Simulation summary

MACE-MPA-0 (machine-learned potential) predicts that orthorhombic NiPd₅GeSi₂ (Amm2) has a bulk elastic modulus of 158 GPa.
rVV10 gives rhombohedral Pb₂SBr₂ (R3̄m) a lowest optical phonon frequency at Γ (imaginary shown as negative) of 38.99 1/cm.
DFT (LDA) gives chalcopyrite BeGeN₂ (+1.6% biaxial strain in the (100) plane, other dimensions held) a strain energy of 6.733 meV/atom and an average of the two in-plane principal stresses (tension taken as positive) of 7.380 GPa.
PET-MAD-S 1.6 (machine-learned potential) predicts that rhombohedral scandium indium aluminum nitride (Sc₂InAl₂N₅) (R3̄m) has an elastic modulus C44 of 142.8 GPa, a Poisson's ratio (Hill) of 0.221, a longitudinal wave speed cL in a polycrystal of 8.941 km s⁻¹, a S-wave velocity of the polycrystalline material of 5.352 km s⁻¹ and a Debye temperature from elastic wave velocities of 810.0 K.
DFT-HSE06 gives tetragonal Rb₂Mg₂AsBi (P4mm) an effective mass of electrons of 0.12 m_e.
PBEsol+SOC predicts that full-Heusler MnCo₂Si (+0.5% biaxial strain in the (001) plane) has a density of states N(E) averaged over approximately EF ± 0.2 eV of 0.302 states/eV per atom, a maximum spin magnetic moment on a single atom of 2.950 μ_B and a magnitude of the largest atomic orbital magnetic moment of 0.027 μ_B. In the lab, unstrained MnCo2Si (L21, Fm-3m) shows an ordered moment of 3.6 μB (for Mn).
PBEsol+SOC predicts that K2CuIrH6 (P-3m1) (+1% biaxial strain in the (0001) plane) has a calculated direct gap Eg,dir of 1.714 eV.
PBEsol+SOC predicts that TiMnTe4 (P-3m1) has a density of states N(E) averaged over approximately EF ± 0.2 eV of 0.666 states/eV per atom, a maximum spin magnetic moment on a single atom of 3.023 μ_B and a magnitude of the largest atomic orbital magnetic moment of 0.077 μ_B.
DFT-HSE06 gives trigonal SrZrAg₂Zn₂ intermetallic (P3̄m1) an average volume per atom of 22.5 Å^3/atom.
SevenNet-l3i5 (machine-learned potential) gives L10 NbIr (remark: without LO-TO splitting) a highest-frequency Γ mode without LO–TO splitting of 172 1/cm.
HSEsol predicts that tetragonal palladium cadmium phosphide (Pd₅CdP) (P4/mmm) (on the lattice of Pd5GaP) has a calculated E_gap of 0.00 eV.
r2SCAN-L gives tetragonal TiCd₂Sn intermetallic (P4/mmm) an average volume per atom of 20.3 Å^3/atom.
DFT-PBEsol gives Si5GeSn4 (R3m) a lowest optical phonon frequency at Γ (imaginary shown as negative) of 37.75 1/cm.
DD-r2SCANH gives cubic cesium hafnium bromide (Cs₂HfBr₆) (Fm3̄m) (on the lattice of Cs2HfI6) a calculated direct gap Eg,dir of 6.558 eV.
RS-DDH gives cubic hafnium platinum silicide (HfPtSi) (F4̄3m) a calculated E_gap of 1.57 eV.
DFT-PBEsol gives vacancy-ordered double perovskite rubidium hexabromostannate (Fm3̄m) (+0.75% biaxial strain in the (001) plane) a calculated direct gap Eg,dir of 1.120 eV.